DFT results

HSE06 predicts that a V_O–2H cluster near the SiO2/4H-SiC(11-20) heterointerface (0.6 Å into the amorphous SiO2 from interface 1) (remark: one site in one model; one charge is only metastable; the passivant doesn't stay bonded at the defect; this method missed its lab check) has a transition level above valence band of 4H-SiC (0/-1) of 4.26 eV and a transition level above valence band of 4H-SiC (0/-2) of 3.82 eV.
r2SCAN+rVV10 gives the band of the rock of CH3 bonded to C (mixed with the rock of CH3 bonded to N; one mode per cell) at the reacting site after the step N-Hf(NH2)(NEtMe)2* + NH3 → N-Hf(NH2)2(NEtMe)* + HNEtMe (earlier: Hf(NEtMe)4 binds at N-H and loses NEtMe as HNEtMe, then NH3 replaces the grafted group's NEtMe with NH2, releasing HNEtMe) on β-Si3N4(0001) functionalized with NH2 at 6.0/nm² and NH at 6.0/nm² (1.5 nm² cell) (remark: such values missed their lab check in r2SCAN+rVV10; the product may have lower forms) a harmonic wavenumber of 1088 cm-1.
r2SCAN+rVV10 predicts that complex of Ni_W and a nearby H adatom in unsupported monolayer 2H-WS2 (remark: such values missed their lab check) has a transition level above valence band (+1/0) of 0.36 eV, a transition level below conduction band (+1/0) of 1.61 eV, a transition level relative to the vacuum level (+1/0) of -5.59 eV, a transition level above valence band (0/-1) of 1.30 eV, a transition level below conduction band (0/-1) of 0.67 eV and a transition level relative to the vacuum level (0/-1) of -4.65 eV.
HSE06 gives near-interfacial V_O in an amorphous ZrO2/Al2O3 bilayer, both layers amorphous (5.2 Å into the amorphous Al2O3 from interface 1, at a site bonded to 3 Al) (remark: one site in one model; a nearby site is lower; a lower state of another sort isn't counted; a lower structure may be missing; this method missed its lab check; includes rebonding) a mass-weighted displacement ΔQ between the charge states (+2/0) of 13.8 amu^½ Å.
DD-r2SCAN gives F replacing O complexed with a H interstitial in ordered Hf0.5Zr0.5O2 in No. 7 (on the O site with 1 Hf + 2 Zr neighbours at a mean 2.11 Å, net spin 1 μB at charge +1 and 0 μB at charge 0, in a metastable form at charge +1) (remark: one charge is never the lowest (negative U); such values missed their lab check) a vertical emission energy if radiative (electron capture at charge +1) of 2.00 eV and a vertical photoionization energy (electron release from charge 0) of 5.68 eV.
r2SCAN ΔSCF on r2SCAN+rVV10 geometries predicts that a surface Ta atom (bonded to 5 N, and to 2 F and W of the adsorbate; level with the adsorbate-free surface's top heavy atom) beside intact adsorbed WF6 on TaN(100) (cubic, clean, distorted) (coverage 0.65 per nm²) (remark: its lab check passed, but had no case like this; the thin slab distorts; the surface is metastable, as it has a lower form; a lower magnetic state wasn't used; the slab is probably too thin, so it may be 0.4 eV off; its calibration, in a metal, may not carry over; a bond of the surface opens) has a core-level Ta 4f7/2 binding energy (from the Fermi level, calibrated to one measured line) of 24.16 eV.
r2SCAN ΔSCF predicts that C replacing Al complexed with La replacing Al in α-Al2O3 (charge +1, atom: Al with 6 O at 1.79 to 2.25 Å, 3.1 Å from the defect) (remark: such values missed their lab check, which had only other elements) has a core-level Al 2p binding-energy shift (relative to the perfect crystal) of 0.64 eV, an initial-state part of the Al 2p shift (relative to the perfect crystal) of 0.62 eV and a final-state (screening) part of the Al 2p shift (relative to the perfect crystal) of 0.02 eV.
LAK ΔSCF on r2SCAN geometries predicts that an O atom (of a hydroxyl; neighbours In at 2.15 Å (which has 5 O), In at 2.34 Å (6 O), In at 2.52 Å (5 O); H at 0.978 Å; 0.98 Å from the defect) at interstitial H (charge +1; as a hydroxyl; nearest metals In at 2.6 Å, In at 2.7 Å, In at 2.8 Å, In at 2.9 Å and Ga at 3.1 Å) in amorphous multicomponent oxide with In, Ga and Zn cations in a mole ratio of 4:2:3 (remark: a learned potential made the glass; without the cell's charged background, about 0.2 eV higher per unit of positive charge) has a core-level O 1s binding-energy shift (relative to its element's mean in the defect-free film) of 1.97 eV.